ZnSeO4 (I-4, tetragonal)
functional: r²SCAN+rVV10
density: 3.62 g/cm3
E_compound − E_competing phases: 57 meV atom⁻¹
cohesive energy (E_coh): 3.66 eV atom⁻¹

ReRuOs2 (P-6m2, hexagonal)
functional: r²SCAN
density: 19.68 g/cm3
E_compound − E_competing phases: 45 meV atom⁻¹
electronic density of states at the Fermi level N(EF): 0.67 per eV per atom

Zr3Ag (P63/mmc, hexagonal)
functional: r²SCAN+rVV10
density: 7.47 g/cm3
cohesive energy (E_coh): 5.18 eV atom⁻¹
electronic density of states at the Fermi level N(EF): 0.984 per eV per atom

Co2Mn5O8 (P21)
functional: r²SCAN+U
density: 4.37 g/cm3
E_compound − E_competing phases: 182 meV atom⁻¹